Simulation summary

At the r2SCAN with HSE06's shift level, amorphous Hf56Zr36Sr8 oxynitride with 45% N (remark: a learned potential made the glass) shows a theoretical Tauc gap of 3.171 eV and a refractive index at 633 nm of 2.467.